Calculated properties

r2SCAN ΔSCF on r2SCAN+rVV10 geometries gives an O atom (in C6H19N3OTa; bonded to H and Ta, and to Hf of the surface; donating an H bond to O) of the adsorbed product of the step O-Ta(NMe2)4* + H2O → O-Ta(NMe2)3(OH)* + HNMe2 (earlier: Ta(NMe2)5 binds at O-H and loses NMe2 as HNMe2) on hydroxylated monoclinic HfO₂(1̄11) surface (2.3 terminal OH/nm², 2.3 bridging OH/nm²) (adsorbate coverage of 0.76 per nm²) (remark: its lab check passed, but had no case like this; the product may have lower forms) a binding energy E_b of the oxygen 1s level with respect to the vacuum level of the surface without adsorbates (calibrated to one measured line) of 536.46 eV, an O 1s core-level shift with respect to the substrate line of 1.26 eV, an O 1s CLS in the initial-state approximation, relative to the substrate peak of 0.66 eV and an O 1s final-state shift vs. the substrate line of 0.60 eV.

PBEsol ΔSCF on r2SCAN+rVV10 geometries predicts that a surface O atom (bonded to 2 Al, and to In of the adsorbate; 0.5 Å below the adsorbate-free surface's top heavy atom) beside intact adsorbed InMe3 on bare a-Al₂O₃ surface (adsorbate coverage of 0.90 per nm²) (remark: its lab check passed, but had no case like this; one small patch, and a learned potential made the glass; partly dissociated, with a bond stretched by over 18%; at best metastable, as a reacted form is lower) has a binding energy E_b of the oxygen 1s level with respect to the vacuum level of the surface without adsorbates (calibrated to one measured line) of 536.33 eV and an O 1s core-level shift with respect to the substrate line of -0.56 eV.

HSE06 ΔSCF on r2SCAN+rVV10 geometries predicts that a surface O atom (bonded to H and Si, and to In of the adsorbate; donating an H bond to O; level with the adsorbate-free surface's top heavy atom) beside the adsorbed product of the step O-H* + InMe3 → O-InMe2* + CH4 on α-quartz SiO2(10-10) with 7.6 vicinal silanols per nm² (coverage 0.76 per nm²) (remark: its lab check passed, but had no case like this; the product may have lower forms) has a binding energy E_b of the oxygen 1s level with respect to the vacuum level of the surface without adsorbates (calibrated to one measured line) of 538.73 eV and an O 1s core-level shift with respect to the substrate line of 0.64 eV.

RPBE ΔSCF on r2SCAN+rVV10 geometries predicts that an O atom (bonded to C, and to 2 W of the surface) of intact adsorbed CF3COOH on clean (110) surface of tungsten (adsorbate coverage of 0.88 per nm²) (remark: its lab check passed, but had no case like this) has an O 1s binding energy (referenced to the Fermi level, calibrated to one measured line) of 531.74 eV.

HSE06 ΔSCF on r2SCAN+rVV10 geometries predicts that a surface O atom (bonded to 2 Zr, and to Zr of the adsorbate; 0.3 Å below the adsorbate-free surface's top heavy atom) beside the adsorbed product of the step O-H* + (O)2Zr(NMe2)2* → (O)3Zr(NMe2)* + HNMe2 (earlier: Zr(NMe2)4 binds at O-H and loses NMe2 as HNMe2, then the grafted group loses NMe2 as HNMe2 to another O-H) on hydroxylated monoclinic ZrO2(-111), with 4.5 bridging OH per nm² (coverage 0.75 per nm²) (remark: its lab check passed, but had no case like this; the product may have lower forms) has a binding energy E_b of the oxygen 1s level with respect to the vacuum level of the surface without adsorbates (calibrated to one measured line) of 534.44 eV and an O 1s core-level shift with respect to the substrate line of -0.20 eV.

r2SCAN ΔSCF on r2SCAN+rVV10 geometries predicts that an O atom (bonded to C, and to Al of the surface) of intact adsorbed hexafluoroacetylacetone (enol) on AlN(101̄0) (clean surface) (adsorbate coverage of 1.08 per nm²) (remark: its lab check passed, but had no case like this; at best metastable, as a reacted form is lower) has a binding energy E_b of the oxygen 1s level with respect to the vacuum level of the surface without adsorbates (calibrated to one measured line) of 536.82 eV.

PBEsol ΔSCF on r2SCAN+rVV10 geometries gives a surface O atom (bonded to 3 In, and to Zn of the adsorbate; 0.4 Å below the adsorbate-free surface's top heavy atom) beside the adsorbed product of the step O-ZnEt* + H2O → O-Zn(OH)* + C2H6 (earlier: ZnEt2 binds at O-H and loses Et as C2H6) on bixbyite (Ia-3) In₂O₃ with a hydroxylated (111) face carrying bridging OH at an areal density of 3.4 nm⁻² (adsorbate coverage of 0.56 per nm²) (remark: its lab check passed, but had no case like this; the product may have lower forms) a binding energy E_b of the oxygen 1s level with respect to the vacuum level of the surface without adsorbates (calibrated to one measured line) of 534.36 eV and an O 1s core-level shift with respect to the substrate line of 0.31 eV.

PBEsol ΔSCF on r2SCAN+rVV10 geometries gives a surface O atom (bonded to H and Zn, and to Zr of the adsorbate; accepting an H bond from O; 0.1 Å above the adsorbate-free surface's top heavy atom) beside the adsorbed product of the step O-H* + Zr(NMe2)4 → O-Zr(NMe2)3* + HNMe2 on hydroxylated wurtzite ZnO(101̄0) with 3.0 terminal OH, 3.0 bridging OH and 3.0 H₂O per nm² (adsorbate coverage of 0.75 per nm²) (remark: its lab check passed, but had no case like this; the product may have lower forms) a binding energy E_b of the oxygen 1s level with respect to the vacuum level of the surface without adsorbates (calibrated to one measured line) of 536.44 eV and an O 1s core-level shift with respect to the substrate line of 1.39 eV.

r2SCAN ΔSCF on r2SCAN+rVV10 geometries predicts that an O atom (in C10H14CuO4; bonded to C, and to Cu of the surface; one of 2 alike) of the adsorbed product of the step Cu(acac)2 → Cu(acac)* + acac* on clean (111) surface of copper (adsorbate coverage of 1.14 per nm²) (remark: its lab check passed, but had no case like this; the product may have lower forms) has an O 1s binding energy (referenced to the Fermi level, calibrated to one measured line) of 530.91 eV.

RPBE ΔSCF on r2SCAN+rVV10 geometries predicts that a surface O atom (bonded to Ru, and to Si of the adsorbate; 0.9 Å above the adsorbate-free surface's top heavy atom) beside the adsorbed product of the step Si2Cl6 → SiCl3* + SiCl3* (SiCl3 = trichlorosilyl) on (2×2)-O/Ru(0001) (0.25 ML, hcp hollow) (adsorbate coverage of 0.99 per nm²) (remark: its lab check passed, but had no case like this; the product may have lower forms) has an O 1s binding energy (referenced to the Fermi level, calibrated to one measured line) of 530.18 eV.

r2SCAN ΔSCF on r2SCAN+rVV10 geometries gives a surface O atom (bonded to 2 La, and to Zr of the adsorbate; 0.2 Å below the adsorbate-free surface's top heavy atom) beside the adsorbed product of the step O-H* + Zr(NEtMe)4 → O-Zr(NEtMe)3* + HNEtMe on hydroxylated hexagonal La₂O₃(0001) (10.0 OH/nm²) (adsorbate coverage of 0.83 per nm²) (remark: its lab check passed, but had no case like this; one of several forms of this termination; the surface is metastable, as it has a lower form; the product may have lower forms; a little less sure, as it converged slowly) a binding energy E_b of the oxygen 1s level with respect to the vacuum level of the surface without adsorbates (calibrated to one measured line) of 532.72 eV.

r2SCAN ΔSCF on r2SCAN+rVV10 geometries predicts that a surface O atom (bonded to Ga, and to Hf of the adsorbate; 0.3 Å below the adsorbate-free surface's top heavy atom) beside the adsorbed product of the step O-H* + O-Hf(NEtMe)3* → (O)2Hf(NEtMe)2* + HNEtMe (earlier: Hf(NEtMe)4 binds at O-H and loses NEtMe as HNEtMe) on OH-terminated amorphous InGaZnO₄ (6.9 OH nm⁻²) (adsorbate coverage of 0.86 per nm²) (remark: its lab check passed, but had no case like this; one small patch, and a learned potential made the glass; the surface is metastable, as it has a lower form; the product may have lower forms) has a binding energy E_b of the oxygen 1s level with respect to the vacuum level of the surface without adsorbates (calibrated to one measured line) of 534.46 eV, an O 1s core-level shift with respect to the substrate line of -0.09 eV, an O 1s CLS in the initial-state approximation, relative to the substrate peak of -0.39 eV and an O 1s final-state shift vs. the substrate line of 0.30 eV.

LAK ΔSCF on r2SCAN geometries predicts that an added O atom (bonded to 6 Ti at 2.17 to 2.21 Å; 4.3 Å into the electrode from the electrode's outer plane) at O on N's site (4.3 Å into the electrode from the electrode's outer plane) in a stack of amorphous Al₂O₃ capacitor with TiN(001) electrodes and 5.2 excess O atoms per nm² (remark: atoms' shifts narrowly missed their lab check; one small model of the interface; the stack has a lower, rebuilt form) has an O 1s BE (vs. E_F, calibrated to one measured line) of 531.57 eV.

r2SCAN ΔSCF on r2SCAN+rVV10 geometries predicts that an O atom (bonded to C and Hf; accepting an H bond from N; one of 4 alike) of intact adsorbed Hf(OMe)4 on β-Si₃N₄(0001) surface with 6.0 F and 6.0 NH per nm² (adsorbate coverage of 0.67 per nm²) (remark: its lab check passed, but had no case like this; at best metastable, as a reacted form is lower) has a binding energy E_b of the oxygen 1s level with respect to the vacuum level of the surface without adsorbates (calibrated to one measured line) of 536.31 eV.

r2SCAN ΔSCF on r2SCAN+rVV10 geometries predicts that a surface O atom (bonded to H and 3 Mg, and to Ga of the adsorbate; donating 2 H bonds to O; 0.3 Å above the adsorbate-free surface's top heavy atom) beside intact adsorbed GaMe3 on hydroxylated MgO(111) (13.1 bridging OH/nm²) (adsorbate coverage of 1.09 per nm²) (remark: its lab check passed, but had no case like this) has a binding energy E_b of the oxygen 1s level with respect to the vacuum level of the surface without adsorbates (calibrated to one measured line) of 534.47 eV, an O 1s core-level shift with respect to the substrate line of 2.24 eV, an O 1s CLS in the initial-state approximation, relative to the substrate peak of 2.04 eV and an O 1s final-state shift vs. the substrate line of 0.20 eV.

HSE06 ΔSCF on r2SCAN+rVV10 geometries predicts that an O atom (bonded to H and C; donating an H bond to O) of intact adsorbed acetic acid on clean anatase TiO₂(101) surface (adsorbate coverage of 0.86 per nm²) has a binding energy E_b of the oxygen 1s level with respect to the vacuum level of the surface without adsorbates (calibrated to one measured line) of 539.04 eV and an O 1s core-level shift with respect to the substrate line of 3.40 eV.

HSE06 ΔSCF on r2SCAN+rVV10 geometries gives a surface O atom (bonded to H and Ga, and to Ga of the adsorbate; 0.3 Å below the adsorbate-free surface's top heavy atom) beside the adsorbed product of the step O-GaEt2* + N2O → O-GaEt(OEt)* + N2 (earlier: GaEt3 binds at O-H and loses Et as C2H6) on OH-terminated β-Ga₂O₃(010) with 5.8 terminal and 5.8 bridging hydroxyls per nm² (adsorbate coverage of 0.73 per nm²) (remark: its lab check passed, but had no case like this; the product may have lower forms) a binding energy E_b of the oxygen 1s level with respect to the vacuum level of the surface without adsorbates (calibrated to one measured line) of 537.85 eV and an O 1s core-level shift with respect to the substrate line of 2.10 eV.

PBEsol ΔSCF on r2SCAN geometries gives an O atom (bonded to 3 Hf at 2.06 to 2.08 Å; 2.5 Å from the defect's centre; 3.5 Å into the monoclinic HfO2(010) from the electrode's outer plane) at an O vacancy (4.0 Å into the monoclinic HfO2(010) from the electrode's outer plane) in a stack of monoclinic HfO₂(010) with molybdenum(110) top and bottom electrodes (remark: atoms' shifts narrowly missed their lab check; one small model of the interface; the oxide's binding energies are probably too high) an O 1s BE (vs. E_F, calibrated to one measured line) of 531.03 eV.

PBEsol ΔSCF on r2SCAN+rVV10 geometries gives a surface O atom (bonded to Ta, and to Hf of the adsorbate; 1.0 Å below the adsorbate-free surface's top heavy atom) beside the adsorbed product of the step O-H* + O-Hf(NMe2)3* → (O)2Hf(NMe2)2* + HNMe2 (earlier: Hf(NMe2)4 binds at O-H and loses NMe2 as HNMe2) on OH-terminated amorphous Ta₂O₅ (4.7 OH nm⁻²) (adsorbate coverage of 0.79 per nm²) (remark: its lab check passed, but had no case like this; one small patch, and a learned potential made the glass; the surface is metastable, as it has a lower form; the product may have lower forms) a binding energy E_b of the oxygen 1s level with respect to the vacuum level of the surface without adsorbates (calibrated to one measured line) of 534.71 eV and an O 1s core-level shift with respect to the substrate line of -0.63 eV.